Computed values

- Mg₂ScTiRh₂Pt₂ (P-42m): HSE06 (remark: doubtful: the cell and its end members may not have kept one structure) energy of mixing ΔE_mix (reference states: MgScRhPt and MgTiRhPt, both in space group P-42m) 12.61 meV/atom
- Mg₄Sc₃TiRh₄Pt₄ (P-42m): PBEsol (remark: doubtful: the cell and its end members may not have kept one structure) energy of mixing ΔE_mix (reference states: MgScRhPt and MgTiRhPt, both in space group P-42m) -3.782 meV/atom
- Mg₄ScTi₃Rh₄Pt₄ (P-42m): r²SCAN (remark: doubtful: the cell and its end members may not have kept one structure) energy of mixing ΔE_mix (reference states: MgScRhPt and MgTiRhPt, both in space group P-42m) -2.566 meV/atom